| Compound | Symmetry | Case | Theory | Remark | Result |
|---|---|---|---|---|---|
| monoclinic CuBS₂ | P2₁ | p-type carriers | HSE06 + spin-orbit coupling | - | S at carrier concentration 1e+18 cm⁻³ and T = 900 K 822 μV K⁻¹; S at carrier concentration 1e+19 cm⁻³ and T = 900 K 624 μV K⁻¹; S at carrier concentration 1e+20 cm⁻³ and T = 900 K 426 μV K⁻¹; S at carrier concentration 1e+21 cm⁻³ and T = 900 K 231 μV K⁻¹ |
| Ta3B2 | P4/mbm | - | r2SCAN + spin-orbit coupling | The undoped crystal's own electrons and holes change the coefficient by 10 μV/K or more up to 10²¹ per cm³ at 300 K, up to 10²¹ at 600 K and up to 10²¹ at 900 K, and the second set's often at heavier doping and lower temperature too. Those values hang on the overlap, and on giving electrons and holes the same relaxation time. r2SCAN can close a real gap | 300 K conductivity-to-relaxation-time ratio (undoped) 430 ×10¹⁸ per Ω m s; 600 K conductivity-to-relaxation-time ratio (undoped) 420 ×10¹⁸ per Ω m s; 900 K conductivity-to-relaxation-time ratio (undoped) 420 ×10¹⁸ per Ω m s |
| monoclinic AuSiAs | C2 | electron transport | r2SCAN + spin-orbit coupling | The undoped crystal's own electrons and holes change the coefficient by 10 μV/K or more up to 10¹⁸ per cm³ at 600 K and up to 10¹⁹ at 900 K, and the second set's often at heavier doping and lower temperature too. Those values hang on the gap, and on giving electrons and holes the same relaxation time. r2SCAN usually makes a gap too narrow. HSE06 gives these bands a gap of 0.78 eV | largest ratio of power factor to scattering time at 300 K 21 ×10¹⁰ W/(m K² s); largest ratio of power factor to scattering time at 600 K 54 ×10¹⁰ W/(m K² s); largest ratio of power factor to scattering time at 900 K 89 ×10¹⁰ W/(m K² s) |
| hexagonal KZnSb | P6₃/mmc | - | r2SCAN+rVV10 | - | vibrational free energy F_vib at T = 50 K 21 meV atom⁻¹; vibrational free energy F_vib at T = 100 K 14 meV atom⁻¹; vibrational free energy F_vib at T = 200 K -13 meV atom⁻¹; vibrational free energy F_vib at T = 298 K -52 meV atom⁻¹; vibrational free energy F_vib at T = 600 K -215 meV atom⁻¹; vibrational free energy F_vib at T = 1000 K -490 meV atom⁻¹ |
| orthorhombic NbFeP | Pnma | - | DFT-r2SCAN | - | maximum phonon energy 55 meV |
| tetragonal Cu₂GaAlTe₄ | I4̄2m | - | r2SCAN+rVV10 | - | u_rms of Te along c at 298 K 0.098 Å; square root of the mean-square displacement (MSD) of Te along an axis normal to c at 298 K 0.102 Å |
| LiNd2OsO6 | P21/c | at 300 K | DFT-r2SCAN | - | lattice thermal conductivity along the a axis 3.7 W m⁻¹ K⁻¹; LTC along the b-axis 3.0 W m⁻¹ K⁻¹; c-axis lattice thermal conductivity 4.0 W m⁻¹ K⁻¹ |
| cubic NiBe | Pm3̄m | - | DFT-r2SCAN | - | rms vibrational amplitude of nickel along a single axis at T = 0 K 0.038 Å; rms vibrational amplitude of beryllium along a single axis at T = 0 K 0.064 Å |
| melilite-type La₂Be₂GeO₇ | - | - | DFT-r2SCAN | - | highest linear electro-optical (Pockels) coefficient 0.34 pm/V; largest product of the cubed refractive index and the Pockels coefficient 2.35 pm/V; maximum electro-optic figure of merit n³r/ε (ε along the field) 0.19 pm/V |
| half-Heusler YNiBi | - | - | DFT-r2SCAN | - | highest linear electro-optical (Pockels) coefficient 8.50 pm/V; largest product of the cubed refractive index and the Pockels coefficient 741 pm/V; maximum electro-optic figure of merit n³r/ε (ε along the field) 32.9 pm/V; refractive index 4.433 |
| tetragonal CoNiSi₄ | P4/mmm | - | DFT-r2SCAN | - | maximum phonon energy 54 meV |
| hexagonal Ca₂PtGe₃ | P6/mmm | - | DFT-r2SCAN | without LO-TO splitting | highest Γ-point phonon frequency 260 cm-1 |